Q: What does PET-OMat-S+D3(BJ) (machine-learned potential) give for monoclinic Mo4S7Se [Cm]?
A: The Hill-averaged shear modulus GH is 35.48 GPa and the Young's modulus (Voigt–Reuss–Hill average) is 88.05 GPa.